First-principles data

Q: What does r2SCAN give for a complex of a substitutional Y impurity at the Zr site and a vacant O site (YZr–VO) in zircon-type ZrSiO$_4$ (most favourable atomic arrangement for each defect charge) (remark: not checked against measurements)?
A: The defect relaxation volume in charge state +1 at E$_F$ = E$_{VBM}$ is 7.6 Å3, the V$_{rel}$ (q = +1, E$_F$ = CBM) is 12.0 Å3, the dE_f/dε_∥ ((001) biaxial strain, tension positive, charge state +1, E$_F$ = E$_{VBM}$) is -110 meV/%, the strain sensitivity of the defect formation energy under [100] uniaxial tensile stress, signed minimum over orientations (q = +1, Fermi level at VBM) is -103 meV/% and the maximum strain derivative of the defect formation energy over orientations, uniaxial tension along [100], charge state +1, Fermi level at the VBM is -2 meV/%.

Task: estimate the PBEsol on HSE06 geometries result for a complex of a substitutional Fe impurity at the Ga site and a substitutional P impurity at the N site (FeGa–PN) in GaN (charge +1, spin 2, about C3v symmetry, nucleus: Ga with 4 N at 1.96 Å, 5.58 Å from the atom with the most spin) (remark: may be spin-contaminated).
Answer: nuclear quadrupole coupling constant (NQCC) of gallium-69 -0.04 MHz and net spin within the atom's Voronoi cell 0.000 electrons

Q: What does r²SCAN+rVV10 give for the band of the symmetric C-H stretch of CH3 bonded to Si (3 modes per cell) at the reacting site before the step O-SiMe3* + Al2Me6 → O-Al2Me5* + SiMe4 (earlier: SiMe3(NMe2) binds at O-H and loses NMe2 as HNMe2) on hydroxyl-covered (0001) face of alpha-Al$_2$O$_3$ with 15.3 bridged OH groups/nm² (slab model with a cell area of 1.4 nm²) (remark: such values missed their lab check in r2SCAN+rVV10)?
A: The lowest harmonic frequency in the band is 2993 1/cm and the maximum harmonic wavenumber among the band's modes is 3003 1/cm.

Task: estimate the r2SCAN result for an Ar interstitial ($\mathrm{Ar_{i}}$) in C40 MoSi$_2$ (remark: this charge state isn't settled).
Answer: d$_{min}$(Ar–Mo), q = +2 2.22 Å, d$_{min}$(Ar–Si), q = 0 2.25 Å and d$_{min}$(Ar–Si), q = -2 2.32 Å

Q: What does HSE06 (partly with r²SCAN force constants) + T-matrix and Boltzmann transport give for a substitutional Ag impurity at the Al site (AgAl) in AlN (1 × 10^20 defects per cm^3, each with charge +1 and 3 unpaired electrons, no scattering by free carriers, mean over crystal directions) (remark: the same calculation in r2SCAN missed its lab check on dopants that give free carriers; the defect's scattering is probably a little low; leaves out scattering by the defect's spin or reorientation; from a small supercell, whose images affect the defect strongly)?
A: The lattice thermal conductivity at 300 K with defect scattering from force-constant changes only is 171 W/(m·K).

Q: What does RPBE on rescaled rev-vdW-DF2 geometries give for O diffusion into the Si-terminated NbSi$_2$(10$\bar{1}$2) surface (O areal density 1.0 nm⁻², from the energetically preferred site in the top 2.15 Å to that 2.15–4.3 Å below the surface) (remark: not checked against measurements; a lower route may have been missed; not the effective barrier, as the route passes a lower minimum that would trap the atom)?
A: The saddle-point energy relative to the initial site, ZPE not included is 1.36 eV.

Task: estimate the PBE0-D3(BJ)//ωB97X-D3(BJ) result for the gas-phase reaction Al(CH$_3$)(NH$_2$)Cl + NH$_3$ → Al(NH$_2$)$_2$Cl + CH$_4$ (remark: the same calculation in ωB97M-V missed its lab check on activation energies).
Answer: ΔH‡(298 K) relative to separated reactants on the singlet surface 21.4 kJ mol⁻¹

Q: What does PBE0-D3(BJ)//ωB97X-D3(BJ) give for an intermediate of the gas-phase ligand exchange Nb((CH3)3CN)(N(CH3)2)3 + BCl3 → Nb((CH3)3CN)(N(CH3)2)2Cl + BCl2N(CH3)2 (total spin 0, having both the existing and the new bonds) (remark: not checked against measurements)?
A: The relative enthalpy at 298 K (vs. separated reactants) is -178.3 kJ mol⁻¹.

Task: estimate the HSE06 ΔSCF on r²SCAN+rVV10 geometries result for a Si atom (bonded to 2 H and N, and to O of the surface) of intact adsorbed trisilylamine on clean monoclinic HfO$_2$($\bar{1}$11) slab (coverage = 0.76/nm2) (remark: its lab check passed, but had no case like this; at best metastable, as a reacted form is lower).
Answer: Si 2p3/2 binding energy (referenced to the vacuum level of the adsorbate-free surface, calibrated to one measured line) 106.17 eV

Task: estimate the r²SCAN+rVV10 result for single Ga atom on free-standing monolayer 1H-MoSe$_2$ with a V_MoSe6 vacancy complex (one Mo and its six Se neighbours missing) (relaxed adsorption geometry) (remark: this method missed its lab check).
Answer: distance from the sheet's mid-plane 0.00 Å

Task: estimate the r2SCAN result for an O atom (bonded to 2 Ga and 1 Zn; 2.84 Å from the defect) at an O vacancy holding one H (charge +1; as H on metal; the missing O was bonded to 1 Ga and 2 Zn; nearest metals Zn at 2.0 Å, Ga at 2.1 Å, Zn at 2.3 Å, Ga at 2.9 Å and Ga at 3.2 Å) in amorphous ternary oxide containing gallium and zinc in a mole ratio of 1 to 1 (remark: such values missed their lab check; a learned potential made the glass).
Answer: C_Q(¹⁷O) 4.24 MHz and asymmetry parameter η of the electric field gradient tensor 0.87

Q: What does r2SCAN give for an O atom (bonded to 1 Ga and 3 Zn; 2.88 Å from the defect) at an O vacancy with one H 2.2 Å away (charge -1; as H on metal; the missing O was bonded to 2 Ga and 1 Zn; the metals nearest to the vacant site are Ga at 1.6 Å, Zn at 1.7 Å, Ga at 2.7 Å, Zn at 3.1 Å and Zn at 3.2 Å) in amorphous In-Ga-Zn oxide (In:Ga:Zn = 1:1:2) (remark: not checked against measurements; a learned potential made the glass; metals trap two of the electrons, and in HSE06 such forms are almost never as stable as charge +1; includes a lasting rearrangement of the glass; without the cell's charged background, about 0.2 eV higher per unit of positive charge; with the core hole its sign may differ)?
A: The initial-state contribution to the O 1s binding energy shift from the average over O atoms in the defect-free film is -0.03 eV and the initial-state ΔBE(O 1s) vs. the same atom without the defect is -0.17 eV.

Task: estimate the HISS result for a regular Si-Si bond with added Cl near the interface of Si4O5N2 on Si(001) (1.0 Å into the Si from interface 1) (remark: one site in one model; the passivant doesn't stay bonded at the defect; not checked against measurements).
Answer: Cl detachment energy to a free atom (electron chemical potential at the Si conduction band bottom, positive if bound) 2.35 eV

Q: What does r²SCAN+rVV10 give for the band of the O-H stretch of OH bonded to Hf (the 3rd highest in wavenumber of 3 such; one mode per cell) at the reacting site after the step O-Hf(C5H5)(OH)2* + H2O → O-Hf(OH)3* + CpH (earlier: HfCp(NMe2)3 binds at O-H and loses NMe2 as HNMe2, then H2O replaces the grafted group's NMe2 with OH, releasing HNMe2 (twice)) on α-cristobalite SiO2(101) with 4.9 single silanols per nm² (1.6 nm² cell) (remark: the product may have lower forms)?
A: The mean bond distance of the stretching bonds is 0.962 Å and the k$_∥$ (Cartesian, interatomic, along the bond) is 49.8 eV/Å².

Task: estimate the HISS result for a complex of a substitutional Al dopant and a substitutional B dopant (AlSi–BSi) in Si (spin magnetic moments of 0 and 1 μB in charge states 0 and -1, respectively) (remark: such values missed their lab check).
Answer: effective harmonic phonon energy of the q = 0 potential energy curve in the 0/-1 configuration coordinate diagram 19 meV, ΔE$_{rel}$ at q = -1, initial geometry q = 0 0.49 eV, Huang–Rhys factor S for relaxation in charge state -1 from the geometry of charge state 0 15, effective harmonic phonon energy of the q = -1 potential energy curve in the 0/-1 configuration coordinate diagram 32 meV and emission bandwidth at 0 K for electron capture by a center of charge 0 0.23 eV

Task: estimate the ωB97X-D3(BJ) result for gaseous Ru(C2H5)(NH2)(CO)2.
Answer: net dipole moment 3.12 D

Q: What does HSE06 give for the •Ga≡As3 defect near the Al$_2$O$_3$/In$_{0.5}$Ga$_{0.5}$As(110) interface (1.2 Å into the In0.5Ga0.5As from interface 1, the upper (110) face of In0.5Ga0.5As against Al2O3, total charge +1, reaction: Ga-H → bare Ga + H in a nearby bond) (remark: one path at one site in one model; the bonds that change differ from those named; not checked against measurements)?
A: The E$_{TS}$ (ref. neutral passivated site + h⁺ at the In$_{0.5}$Ga$_{0.5}$As VBM) is 1.10 eV and the energy of the final state relative to the neutral passivated site alone and a hole at the valence-band edge of In$_{0.5}$Ga$_{0.5}$As is 0.81 eV.

Task: estimate the r²SCAN+rVV10 on rescaled rev-vdW-DF2 geometries result for a subsurface O interstitial at the Ru(10$\bar{1}$5) stepped surface (adsorbate density 4.9 O nm⁻² (5/cell), lowest-energy subsurface position of the weakest-bound atom for depths down to 2.15 Å, remaining adsorbates on the surface) (remark: the same calculation in rev-vdW-DF2 missed its lab check on pure metals).
Answer: E$_{rel}$ with respect to O_ads 2.14 eV

Task: estimate the harmonic transition-state theory on r²SCAN+rVV10//rev-vdW-DF2 result for the dissociation of adsorbed CH$_3$OH to adsorbed CH$_2$OH and H on Rh(111) with 1.9 preadsorbed acetylacetonate ligands per nm² (1.57 nm² cell, acac: acetylacetonate) (remark: the same calculation in rev-vdW-DF2 missed its lab check on clean surfaces' barriers; the barrier may be too high, as the path starts above the reactants' lowest state; any barrier to entering the layer is left out; the slab's lower magnetic state isn't used).
Answer: log10 of the probability of reaction per impinging gas molecule at 300 °C, provided the layer does not block it -0.7

Q: What does HSE06 on r²SCAN geometries give for cubic diamond (Fd-3m) with 3.12% substitution of C by Al (dopant density 5.5×10²¹ cm⁻³) (periodic charge-neutral doping, pristine r2SCAN lattice constants, SOC not included) (remark: not checked against measurements; its carriers are neither clearly free nor bound; the valence band edge is ill-defined)?
A: The computed center of gravity of the in-gap impurity band relative to the valence-band maximum is 0.32 eV, the computed lowest energy of the dopant-induced band in the gap, referenced to the top of the valence band is -0.30 eV, the computed upper edge of the dopant-induced band in the gap with respect to the valence-band maximum is 1.02 eV, the filling fraction of the dopant-induced band in the gap is 61 %, the projection of the in-gap impurity band onto the Al atom is 13 % and the percentage of the dopant-induced band in the gap residing on the atoms next to aluminum is 37 %.

Task: estimate the PBE0-D3(BJ)//ωB97X-D3(BJ) result for an intermediate of the gas-phase ligand exchange MoI4 + Zn(C2H5)2 → Mo(C2H5)I3 + Zn(C2H5)I (triplet, with both the old and the new bonds, off the path) (remark: not checked against measurements).
Answer: relative enthalpy at 298 K (vs. separated reactants) -38.8 kJ mol⁻¹

Q: What does ωB97M-V without VV10//ωB97X-D3(BJ) give for gaseous AsCl2(OiPr) (name: dichloro(isopropoxy)arsine)?
A: The net dipole moment is 1.50 D.

Q: What does r2SCAN give for a Zn atom (neighbours O at 1.92, 2.01 and 2.14 Å; nearest metal Zn at 2.68 Å; 3.04 Å from the defect) with the most spin in its sphere at an O vacancy holding one H (charge 0; as H on metal; the missing O was bonded to 3 In; nearest metals In at 2.0 Å, In at 2.0 Å, In at 2.3 Å, Zn at 2.8 Å and Zn at 3.0 Å) in amorphous 4:2:3 indium-gallium-zinc oxide (remark: a learned potential made the glass; it may ionize in a larger cell; this form is never the stable one in HSE06)?
A: The site-projected s spin magnetisation (PAW sphere) is 0.115 electrons, the α minus β p-electron population in the atom's PAW sphere is 0.066 electrons and the d spin density integrated over the atom's PAW sphere is -0.007 electrons.

Q: What does r²SCAN with semicore states give for a Zn atom (bonded to 4 O at 1.90 to 2.02 Å) (the lower in coupling of 2 such) in amorphous ternary oxide containing indium and zinc in a mole ratio of 2 to 1 (quenched, defect-free, sample ID 8) (remark: such values missed their lab check; a learned potential made the glass; the sign means little, as η is near 1)?
A: The zinc-67 quadrupolar coupling C_Q is -20.2 MHz.